r²SCAN-D4//ωB97X-D3(BJ) predicts that the gas-phase electron-impact dissociative ionization Bi(SiH3)3 + e⁻ → SiH3⁺ + Bi(SiH3)2 + 2e⁻ (remark: not checked against measurements) has a 0 K thermochemical threshold energy of 10.46 eV.

PBEsol gives polar orthorhombic (Pca21) Hf0.5Zr0.5O2 with Mg on 3.12% of the cation sites and compensating vacancies on 1.56% of the O sites ((001) layer biaxially strained by 0%, one Zr16Hf15MgO63 quasirandom cell, no configurational averaging) (remark: not checked against measurements) an a-axis lattice parameter of 5.234 angstrom, a unit-cell edge b of 5.033 angstrom and a unit-cell dimension along the c axis of 5.068 angstrom.

PBE0-D3(BJ)//ωB97X-D3(BJ) predicts that the gas-phase dissociative electron attachment e⁻ + Rh(allyl)(CO)3 → Rh(CO)3⁻ + allyl (remark: not checked against measurements) has a 0 K thermochemical threshold energy of -0.11 eV.

r²SCAN ΔSCF predicts that the (As_{Si} + N_{i}) complex in diamond cubic silicon (space group #227) (charge 0, atom: Si with 3 Si at 2.35 to 2.37 Å and 1 As at 2.42 Å, 2.4 Å from the defect) (remark: such values missed their lab check; one k-point can split like atoms by about 0.3 eV; the frozen core may make Si's shifts 10 to 20% too large) has a Si 2p core-electron binding energy shift (ΔCEBE) relative to the pristine lattice of 0.36 eV, an initial-state Si 2p binding-energy shift with respect to the pristine crystal of 0.41 eV and a screening contribution to the Si 2p binding-energy shift with respect to the pristine crystal of -0.05 eV.